{"compound": "beta-Si3N4 (0001) (clean surface)", "system": "Hf atom (bonded to 9 N of the surface) of the adsorbed product of the step HfCl3* → HfCl2* + Cl* (earlier: HfCl4 dissociates at its bond to Cl), surface concentration Γ = 0.67 nm⁻²", "method": "r²SCAN+rVV10", "remark": "the surface is metastable, as it has a lower form; the product may have lower forms", "d_min(Hf_ads–N_surf) [Å]": 2.18, "longest Hf–N bond length to the surface [Å]": 2.81, "perpendicular height above the outermost heavy atom of the adsorbate-free substrate [Å]": -1.5}
{"compound": "am-InGaZnO4 with a surface OH concentration of 6.9 per nm²", "system": "Hf atom (bonded to 3 N and 5 C, and to O of the surface) of intact adsorbed HfCp(NMe2)3, surface concentration Γ = 0.86 nm⁻²", "method": "r²SCAN+rVV10", "remark": "one small patch, and a learned potential made the glass; the surface is metastable, as it has a lower form", "Hf-N bond length (min) [Å]": 2.06, "max. Hf-N bond distance [Å]": 2.31, "Hf-C bond length (min) [Å]": 2.53, "max. Hf-C bond distance [Å]": 2.54, "hafnium–oxygen bond distance to the surface [Å]": 2.13, "perpendicular height above the outermost heavy atom of the adsorbate-free substrate [Å]": 1.3}
{"compound": "Ir(111) surface with a 1/4 ML (2×2) oxygen overlayer in fcc hollow sites", "system": "Hf atom (bonded to 4 N, and to O and Ir of the surface) of intact adsorbed Hf(NMe2)4, surface concentration Γ = 0.98 nm⁻²", "method": "r²SCAN+rVV10", "Hf-N bond length (min) [Å]": 2.04, "max. Hf-N bond distance [Å]": 2.38, "hafnium–oxygen bond distance to the surface [Å]": 2.20, "hafnium–iridium bond distance to the surface [Å]": 2.79, "perpendicular height above the outermost heavy atom of the adsorbate-free substrate [Å]": 1.5}
{"compound": "silanol-terminated α-quartz SiO2(0001) slab (geminal SiOH: 9.7 nm⁻²)", "system": "Hf atom (in C11H25HfN3; bonded to 3 N and 5 C, and to O of the surface) of reacted HfCp(NMe2)3 (turned into C11H25HfN3 (with H2 from the slab, on O)), surface concentration Γ = 0.70 nm⁻²", "method": "r²SCAN+rVV10", "remark": "other products may be lower", "Hf-N bond length (min) [Å]": 2.07, "max. Hf-N bond distance [Å]": 2.39, "Hf-C bond length (min) [Å]": 2.48, "max. Hf-C bond distance [Å]": 2.52, "hafnium–oxygen bond distance to the surface [Å]": 2.02, "perpendicular height above the outermost heavy atom of the adsorbate-free substrate [Å]": 2.4}